crystal & space group & observed & theory & volumetric mass density [g/cm^3] & ΔE vs. competing phases [meV atom⁻¹] & atomisation energy per atom [eV atom⁻¹] \\
\hline
orthorhombic lanthanum ferrite & - & density = 6.63 g/cm³ (orthorhombic) & DFT-r2SCAN & 6.64 & -70 & 6.21 \\
Ag$_{2}$CuSbSe$_{4}$ & I$\bar{4}$ & - & DFT-r2SCAN & 5.77 & 14 & 2.97 \\
Ga$_{4}$GeSb$_{2}$Te & I$\bar{4}$ & - & r2SCAN+rVV10 & 5.50 & 5 & 3.25 \\
Sr$_{2}$Ga$_{2}$TaSbO$_{10}$ & P$\bar{1}$ & - & DFT-r2SCAN & 5.99 & -3 & 5.62 \\